Computed values

Task: estimate the PBEsol on HSE06 geometries result for the Zn-Ca pair (Zn_Al–Ca_Al) in AlN (charge 0, spin 1, about C1 symmetry, nucleus: N with 3 Al at 1.90 to 1.94 Å and 1 Ca at 2.23 Å, with the most spin).
Answer: ¹⁴N isotropic hyperfine coupling constant 6.75 MHz, ¹⁴N anisotropic hyperfine constant b (A∥ = a + 2b) 11.7 MHz, ¹⁴N NQCC 2.95 MHz and atomic spin population (Voronoi partitioning) 0.504 electrons